Calculated properties

At the GW (G0W0@PBE) level, perovskite F3KMg [Pm-3m] (+1.5% [110] uniaxial strain) shows a theoretical bandgap energy of 11.29 eV.